DFT results

Formula	Symmetry	Functional	Result
strontium lead tungsten oxide SrPbW₂O₈	I4̄	r²SCAN with spin-orbit coupling	spin splitting at the valence edge in r2SCAN 51 meV; spin splitting at the conduction edge in r2SCAN 124 meV; valley splitting of the valence edge in r2SCAN 51 meV
W3TeSe5	P-62m	r²SCAN with spin-orbit coupling	spin splitting at the valence edge in r2SCAN 0.000 meV; linear coefficient of the valence edge's spin splitting in r2SCAN 0.02 eV Å; share of Rashba's pattern in the valence edge's spins in r2SCAN 0.00 %; spin splitting at the conduction edge in r2SCAN 0.000 meV; linear coefficient of the conduction edge's spin splitting in r2SCAN 0.02 eV Å
Bi2Sc2In2S9	P21/m	r²SCAN with spin-orbit coupling	spin splitting at the valence edge in r2SCAN 0.000 meV; linear coefficient of the valence edge's spin splitting in r2SCAN 0.00 eV Å; share of Rashba's pattern in the valence edge's spins in r2SCAN 0.00 %; spin splitting at the conduction edge in r2SCAN 0.000 meV; linear coefficient of the conduction edge's spin splitting in r2SCAN 0.00 eV Å
Mg₁₃ZnGe₁₄Sb₂₇P	P1	r²SCAN with spin-orbit coupling	spin splitting at the valence edge in r2SCAN 7 meV; linear coefficient of the valence edge's spin splitting in r2SCAN 0.36 eV Å; share of Rashba's pattern in the valence edge's spins in r2SCAN 4 %; share of the valence edge's spins on one axis in r2SCAN 59 %; overall share of the valence edge's spins on one axis in r2SCAN 54 %
BiAlTeO₆	P312	r²SCAN with spin-orbit coupling	spin splitting at the valence edge in r2SCAN 2 meV; spin splitting at the conduction edge in r2SCAN 819 meV; valley splitting of the valence edge in r2SCAN 2 meV